Q: What does r²SCAN give for the (3 3 1) face of dirhodium phosphide (space group Fm-3m)?
A: The E_surf is 1.89 J/m².